First-principles data

compound	space group	measured	functional	ΔEf [eV/atom]
VMn2Sb3	R-3c	-	r²SCAN	-0.23
SrCaCuH6	P4/nmm	-	PBEsol	-0.36
LiMn2RhN	P4/mmm	-	r²SCAN	-0.45
SmMgSn2	P4/mmm, tetragonal	-	r²SCAN	-0.55
RaAu2SnTe4	I222, orthorhombic	-	r²SCAN+rVV10	-0.60
SrCdMn2O6	Pmn21	-	r²SCAN+U	-2.04
CoZn3	Pm-3m, cubic	-	r²SCAN	-0.02
UAuBi2	P4/nmm, tetragonal	-	r²SCAN	-0.31
Mg6MnVS8	Fm-3m	-	PBE	-1.22
Ac2Te2Se	R-3m, rhombohedral	-	r²SCAN+rVV10	-1.84
PaCCl	P213	-	r²SCAN+rVV10	-0.99
TeO3	Fddd, orthorhombic	TeO3 (R-3c): formation enthalpy = -352 kJ/mol	PBE	-0.76